transition-state theory on HSE06-D3(BJ)//r2SCAN+rVV10 with a ωB97M-V cluster correction run on hydroxylated α-cristobalite SiO2(101) (single silanols, 4.9 OH/nm²), reaction O-H* + SnEt4 → O-SnEt3* + C2H6 (first ligand exchange), calculated in a cell of 1.63 square nanometers (remark: r2SCAN+rVV10 missed its lab check on barriers) finished: log10 of the rate constant of crossing the barrier in s⁻¹ (from the adsorbed state, 100 °C) = -2.3, log10 of the rate constant of crossing the barrier in s⁻¹ (from the adsorbed state, 200 °C) = 0.8, log10 of the rate constant of crossing the barrier in s⁻¹ (from the adsorbed state, 300 °C) = 2.9, log10 of the rate constant of crossing the barrier in s⁻¹ (from the adsorbed state, 400 °C) = 4.3